r2SCAN+rVV10 gives a lone Rh adatom on a single pseudomorphic Rh layer supported on Ru(0001) (remark: the added element's arrangement is assumed) a shortest distance to an Rh atom at the transition state of the lowest-barrier hop of 2.43 angstrom, an adatom z coordinate at the saddle point of the easiest hop, with the clean surface's topmost atom at z = 0 of 1.96 angstrom, a Bader charge at the saddle point of the lowest-barrier hop of 0.02 e and an unsigned Hirshfeld spin moment of the adatom in the transition state for the easiest hop of 1.06 μ_B. r2SCAN+rVV10 predicts that a Mo adatom on Rh(100) (remark: the program warned about an electronic state) has a shortest distance to an Rh atom at the most stable adsorption site of 2.37 angstrom, an adsorption height at the most stable site, measured from the clean surface's topmost atom of 1.49 angstrom, a QTAIM (Bader) charge at the minimum-energy site of 0.79 e and a magnitude of the adatom's Hirshfeld magnetic moment (spin only) at the lowest-energy site of 0.00 μ_B. DFT (PBEsol) predicts that an isolated Mo adatom on one Rh layer pseudomorphic with Cu(111) (remark: the added element's arrangement is assumed) has a shortest distance to an Rh atom at the most stable adsorption site of 2.27 angstrom, an adsorption height at the most stable site, measured from the clean surface's topmost atom of 1.93 angstrom, a QTAIM (Bader) charge at the minimum-energy site of 0.72 e, a magnitude of the adatom's Hirshfeld magnetic moment (spin only) at the lowest-energy site of 0.00 μ_B and a relative energy of the hcp site with respect to the fcc site of -0.249 eV.